Calculated properties

Calculations on HfPt$_{2}$S$_{6}$ (space group P-31m) with MPB, on r²SCAN+rVV10 with the gap of HSE06 yield a smallest centre-to-centre separation of a waveguide pair at λ = 1310 nm of 918 nm. With MPB, on r²SCAN with the gap of HSE06, we obtain for Re$_{6}$Cu$_{4}$Te$_{3}$S$_{8}$ (space group R-3c) a smallest centre-to-centre separation of a waveguide pair at λ = 1310 nm of 917 nm. Calculations on Al$_{4}$Cu$_{4}$Si$_{7}$P$_{12}$Se$_{4}$ (space group P1) with MPB, on r²SCAN with the gap of HSE06 yield a smallest centre-to-centre separation of a waveguide pair at λ = 1310 nm of 1021 nm. Calculations on SnHf$_{4}$Pt$_{5}$S$_{20}$ (space group C2/m) with MPB, on r²SCAN+rVV10 with the gap of HSE06 yield a smallest centre-to-centre separation of a waveguide pair at λ = 1310 nm of 903 nm. Calculations on Mg$_{5}$LaSb$_{9}$Se$_{9}$S$_{11}$ (space group P1) with MPB, on r²SCAN with the gap of HSE06 yield a smallest centre-to-centre separation of a waveguide pair at λ = 1310 nm of 1090 nm.